{"formula": "rhombohedral ScNi4Al3", "sg": "R-3m", "xc": "r2SCAN", "volume-specific absorption cross-section σ_abs/V of a small sphere in H₂O (400–700 nm) [μm²/μm³]": 19, "volume-specific absorption cross-section σ_abs/V of a small sphere in H₂O (700–1350 nm) [μm²/μm³]": 7.5}
{"formula": "tetragonal Pd2Cu5Au", "sg": "I4/mmm", "xc": "r2SCAN", "volume-specific absorption cross-section σ_abs/V of a small sphere in H₂O (400–700 nm) [μm²/μm³]": 21, "volume-specific absorption cross-section σ_abs/V of a small sphere in H₂O (700–1350 nm) [μm²/μm³]": 4.8}
{"formula": "Sc5Sb4S", "sg": "I4/mmm", "xc": "r2SCAN", "volume-specific absorption cross-section σ_abs/V of a small sphere in H₂O (400–700 nm) [μm²/μm³]": 14, "volume-specific absorption cross-section σ_abs/V of a small sphere in H₂O (700–1350 nm) [μm²/μm³]": 6.3}
{"formula": "tetragonal ordered Ba0.5Ca2.5Mg2", "sg": "P4/mmm", "xc": "r2SCAN", "volume-specific absorption cross-section σ_abs/V of a small sphere in H₂O (400–700 nm) [μm²/μm³]": 40, "volume-specific absorption cross-section σ_abs/V of a small sphere in H₂O (700–1350 nm) [μm²/μm³]": 7.2}
{"formula": "orthorhombic BiSbTe", "sg": "Pnma", "xc": "r2SCAN+rVV10", "volume-specific absorption cross-section σ_abs/V of a small sphere in H₂O (400–700 nm) [μm²/μm³]": 8.8, "volume-specific absorption cross-section σ_abs/V of a small sphere in H₂O (700–1350 nm) [μm²/μm³]": 2.1}
{"formula": "orthorhombic YZrCu6", "sg": "Pmm2", "xc": "r2SCAN", "volume-specific absorption cross-section σ_abs/V of a small sphere in H₂O (400–700 nm) [μm²/μm³]": 20, "volume-specific absorption cross-section σ_abs/V of a small sphere in H₂O (700–1350 nm) [μm²/μm³]": 5.6}
{"formula": "hexagonal Y3Mg3PtCuGa", "sg": "P-6", "xc": "r2SCAN", "volume-specific absorption cross-section σ_abs/V of a small sphere in H₂O (400–700 nm) [μm²/μm³]": 22, "volume-specific absorption cross-section σ_abs/V of a small sphere in H₂O (700–1350 nm) [μm²/μm³]": 5.5}
{"formula": "triclinic ZrTi2Ni6", "sg": "P-1", "xc": "r2SCAN", "volume-specific absorption cross-section σ_abs/V of a small sphere in H₂O (400–700 nm) [μm²/μm³]": 8.1, "volume-specific absorption cross-section σ_abs/V of a small sphere in H₂O (700–1350 nm) [μm²/μm³]": 5.7}
{"formula": "tetragonal Ti3Co2Ga", "sg": "P4/mmm", "xc": "r2SCAN", "volume-specific absorption cross-section σ_abs/V of a small sphere in H₂O (400–700 nm) [μm²/μm³]": 9.7, "volume-specific absorption cross-section σ_abs/V of a small sphere in H₂O (700–1350 nm) [μm²/μm³]": 4.6}
{"formula": "orthorhombic HfZr2Rh5", "sg": "Pbam", "xc": "r2SCAN", "volume-specific absorption cross-section σ_abs/V of a small sphere in H₂O (400–700 nm) [μm²/μm³]": 11, "volume-specific absorption cross-section σ_abs/V of a small sphere in H₂O (700–1350 nm) [μm²/μm³]": 3.9}
{"formula": "monoclinic PtGeTe4", "sg": "C2/m", "xc": "r2SCAN+rVV10", "volume-specific absorption cross-section σ_abs/V of a small sphere in H₂O (400–700 nm) [μm²/μm³]": 14, "volume-specific absorption cross-section σ_abs/V of a small sphere in H₂O (700–1350 nm) [μm²/μm³]": 3.3}
{"formula": "rhombohedral KCd2Zn2P3", "sg": "R-3m", "xc": "r2SCAN", "volume-specific absorption cross-section σ_abs/V of a small sphere in H₂O (400–700 nm) [μm²/μm³]": 5.3, "volume-specific absorption cross-section σ_abs/V of a small sphere in H₂O (700–1350 nm) [μm²/μm³]": 1.8}